Formula & Symmetry & Method & Result \\
\hline
Ca$_{2}$Au$_{3}$P & Pmm2 & r2SCAN & closest Au–P contact distance 2.40 Å; first-neighbor distance r(Au–Au) 2.70 Å; closest Ca–Au contact distance 3.08 Å; closest Ca–P contact distance 3.14 Å \\
Ca$_{2}$RuIrSn$_{4}$ & Amm2 & r2SCAN & closest Ru–Sn contact distance 2.72 Å; closest Ir–Sn contact distance 2.74 Å; closest Ca–Ru contact distance 3.02 Å; closest Ca–Ir contact distance 3.04 Å \\